First-principles data

Calculations on trigonal VSnTaS6 (P3m1) with rVV10 yield a formation enthalpy of -0.8 eV/atom.
With PBEsol, we obtain for trigonal AgLiZnTe2 (P3m1) a formation enthalpy of -0.4 eV/atom.
Calculations on Hf2CSb (R-3m) with LAK yield a formation enthalpy of -0.7 eV/atom.
Calculations on orthorhombic potassium calcium bromide (Cmcm) with mBEEF yield a formation enthalpy of -2.3 eV/atom.
With HSE06, we obtain for monoclinic ordered Cd0.75Hg0.25SbAs0.5P0.5 (Cm) a formation enthalpy of 0.1 eV/atom.
With LDA, we obtain for monoclinic AgGaSe2O8 (C2/m) a formation enthalpy of -1.1 eV/atom.
With PBEsol, we obtain for tetragonal TaCu5 (P4/mmm) a formation enthalpy of 0.1 eV/atom.
With MACE-MPA-0 (machine-learned potential), we obtain for tetragonal Y2ZnIn (P4/mmm) a formation enthalpy of -0.5 eV/atom.
With PBEsol, we obtain for monoclinic ordered LiLuS0.5Te1.5 (C2) a formation enthalpy of -1.1 eV/atom.
Calculations on RbScHgBr6 (P312) with LDA (remark: doubtful: it includes the strain energy of another functional's geometry) yield a formation enthalpy of -1.6 eV/atom.
With SOGGA, we obtain for orthorhombic Ti5Co (Cmmm) a formation enthalpy of -0.1 eV/atom.
With vdW-DF, we obtain for tetragonal LiTi2Ir3 (P4/mmm) (remark: doubtful: it includes the strain energy of another functional's geometry) a formation enthalpy of -0.8 eV/atom.